* InHf4LiC2 [P-6m2]: r²SCAN electronic density of states near the Fermi level (within about 0.2 eV) 0.496 states/eV per atom
* Ir7Os [Fm-3m]: MS0 electronic density of states near the Fermi level (within about 0.2 eV) 0.787 states/eV per atom